Simulation summary

PBEsol ΔSCF on r²SCAN+rVV10 geometries gives a surface Ti atom (bonded to 8 Si, and to Cl of the adsorbate; 0.1 Å above the adsorbate-free surface's top heavy atom; one of 2 alike) beside reacted MoOCl4 (split into Cl2Mo (on Si and Ti), O (on Si and Ti) and 2 × Cl (on Ti)) on clean C54-TiSi2(001) slab (coverage 0.64 × 10¹⁴ cm⁻²) (remark: its lab check passed, but had no case like this; the thin slab distorts; the surface is metastable, as it has a lower form; other products may be lower) a core-level Ti 2p3/2 binding-energy shift (relative to the substrate's own line) of 0.82 eV.